Computed values

At the HISS level, an O vacancy near the interface of amorphous Hf0.5Zr0.5O2 on amorphous SiO2 (0.3 Å into the amorphous Hf0.5Zr0.5O2 from interface 1, at a site bonded to 1 Si + 1 Zr) (remark: one site in one model; a lower structure may be missing; the same calculation in HSE06 missed its lab check) shows a (+2/0) charge transition level above the VBM of amorphous Hf₀.₅Zr₀.₅O₂ of 3.82 eV.